| crystal | symmetry | case | method | remark | result |
|---|---|---|---|---|---|
| GeSe | - | 2D sheet, uniaxially strained by +2.25% along a shortest lattice vector | DFT-PBE | - | strain energy per atom 2.054 meV atom⁻¹; σ2D (uniaxial, tensile positive) 0.734 N/m |
| zincblende GeSi | - | - | DFT-PBE | - | calculated smallest direct gap 1.366 eV |
| Li8ZrO6 | R-3 | - | PBE0 | - | calculated smallest direct gap 7.576 eV |
| BaO₆PbZr₂ | Pmm2 | +1.5% (100) biaxial strain | DFT-PBE | - | cell volume per atom 15.4 Å^3/atom |
| wurtzite InN | P63mc | +3% biaxial strain in the (0001) plane | LDA (VWN) | doubtful: it includes the strain energy of another functional's geometry | strain energy per atom 32.69 meV atom⁻¹ |
| Ge₅Si₃ | P3m1 | - | DFT-PBE | doubtful: it includes the strain energy of another functional's geometry | heat of formation 0.04 eV per atom |
| GaInO₆Sc₂ | R3 | under uniaxial strain of -1% in the [0001] direction | DFT-PBEsol | - | CBM effective mass 0.39 m_0 |
| Br₄EuZn | I4₁/a | - | PBE+U | - | heat of formation -1.82 eV per atom |
| Cd₃HgS₆Zn₂ | P3m1 | - | PET-MAD-S 1.6 (machine-learned potential) | - | bulk elastic modulus 62 GPa |
| CaCdCl₄ | - | 2D sheet, in-plane uniaxial ε = +1.5%, ⊥ shortest lattice translation | DFT-PBEsol | - | calculated smallest direct gap 3.998 eV |
| NiAs-type BiNi | - | - | PET-OMat-S (machine-learned potential) | - | cell volume per atom 19.6 Å^3/atom |
| Al₂LaO₆Y | Imm2 | - | DFT-PBE | - | heat of formation -3.26 eV per atom |